DFT results

[HSE] As₂Te₅ (Fdd2): mean electron effective mass = 0.34 m_e
[DFT-LDA] RbKAg2Se2 (P-3m1) (remark: doubtful: the gap is so narrow that the bands may be inverted): hole mass (harmonic mean over directions) = 0.084 m_e